Crystal; Space group; System; Method; Result
LaY2Cd; P4/mmm; on the lattice of LaY2In; rev-vdW-DF2; "electronic density of states near the Fermi level (within about 0.2 eV) 1.342 states/eV per atom; average vF 2.559 10⁵ m/s"
tetragonal Cu5AgSi; P4/mmm; with the lattice vectors of Pd5AgSi; LDA; electronic density of states near the Fermi level (within about 0.2 eV) 0.396 states/eV per atom
tetragonal AgLa2Y; P4mm; -; GGA-PBEsol; "electronic density of states near the Fermi level (within about 0.2 eV) 1.400 states/eV per atom; average vF 2.645 10⁵ m/s; shear modulus (VRH average) 19.70 GPa; Hill-averaged Young's modulus 49.99 GPa; elastic stiffness coefficient c11 60.98 GPa; elastic stiffness coefficient c12 24.21 GPa"
monoclinic CuSnSeS2; C2/m; -; rVV10; "electronic density of states near the Fermi level (within about 0.2 eV) 0.431 states/eV per atom; shear modulus (VRH average) 15.48 GPa; Hill-averaged Young's modulus 40.04 GPa; isotropic Poisson ratio (VRH) 0.293"
IrAgCu2; P2/m; -; HSE; "electronic density of states near the Fermi level (within about 0.2 eV) 0.575 states/eV per atom; average vF 4.256 10⁵ m/s"
L11 PtCu; R-3m; -; WC; "electronic density of states near the Fermi level (within about 0.2 eV) 0.427 states/eV per atom; average vF 7.369 10⁵ m/s; orientationally averaged unscreened plasma frequency 6.977 eV; ωp (basal plane) 7.826 eV; c-axis Drude plasma frequency 4.853 eV; directionally averaged resistivity–mean free path product 8.349 10⁻¹⁶ Ω m²"
Cu2In; C2/c; +2.4% biaxial strain in the (010) plane, other dimensions held; MS-B86bl; electronic density of states near the Fermi level (within about 0.2 eV) 0.286 states/eV per atom
monoclinic Cu4Al; C2/m; -; MS2; electronic density of states near the Fermi level (within about 0.2 eV) 0.292 states/eV per atom
tetragonal NbNiCu2; P4mm; -; HSE; "electronic density of states near the Fermi level (within about 0.2 eV) 0.460 states/eV per atom; average vF 4.714 10⁵ m/s; shear modulus (VRH average) 54.69 GPa; Hill-averaged Young's modulus 147.1 GPa; elastic stiffness coefficient c11 222.5 GPa; elastic stiffness coefficient c12 122.8 GPa"
tetragonal NbCoGa2; P4/mmm; -3% uniaxial strain parallel to [100]; SCAN+rVV10; "electronic density of states near the Fermi level (within about 0.2 eV) 0.392 states/eV per atom; average vF 4.870 10⁵ m/s; spin polarization P close to the Fermi level -2.61 %; largest local magnetic moment (spin contribution) 0.832 μB"
tetragonal LuNi2Si2; I4/mmm; uniaxially strained by +2% along [100], zero transverse strain; HSE; "electronic density of states near the Fermi level (within about 0.2 eV) 0.398 states/eV per atom; energy difference ΔE with respect to the unstrained lattice 4.258 meV/atom; uniaxial stress σ (positive in tension) 4.705 GPa"
LaAgNiZn; R3m; -; GGA-PBEsol; "electronic density of states near the Fermi level (within about 0.2 eV) 0.646 states/eV per atom; average vF 4.304 10⁵ m/s; shear modulus (VRH average) 27.19 GPa; Hill-averaged Young's modulus 73.40 GPa; elastic stiffness coefficient c11 128.7 GPa; elastic stiffness coefficient c12 70.72 GPa"
orthorhombic NbMo; Cmmm; -; WC; "electronic density of states near the Fermi level (within about 0.2 eV) 0.630 states/eV per atom; average vF 7.507 10⁵ m/s"
tetragonal MgTiCuPt; I-4m2; with the lattice vectors of MgTiIrPt; GGA-PBEsol; "electronic density of states near the Fermi level (within about 0.2 eV) 0.754 states/eV per atom; average vF 2.785 10⁵ m/s; orientationally averaged unscreened plasma frequency 3.590 eV; ωp (basal plane) 3.799 eV; c-axis Drude plasma frequency 3.130 eV; directionally averaged resistivity–mean free path product 12.59 10⁻¹⁶ Ω m²"
cubic Cd7Sn; Fm-3m; with the lattice vectors of Ag7Sn; r²SCAN; electronic density of states near the Fermi level (within about 0.2 eV) 0.291 states/eV per atom
tetragonal HfCuSn; P4/nmm; -; GGA-PBEsol; "electronic density of states near the Fermi level (within about 0.2 eV) 0.405 states/eV per atom; shear modulus (VRH average) 44.81 GPa; Hill-averaged Young's modulus 120.5 GPa; elastic stiffness coefficient c11 177.8 GPa; elastic stiffness coefficient c12 95.97 GPa; elastic stiffness coefficient c13 110.4 GPa"